Simulation summary

Calculations on the gas-phase ion-pair formation e⁻ + MoMeCl5 → MoMeCl4⁺ (rearranged) + Cl⁻ + e⁻ with ωB97M-V//ωB97X-D3(BJ) (remark: not checked against measurements; far from the other functionals) yield a thermochemical threshold at 0 K of 5.46 eV.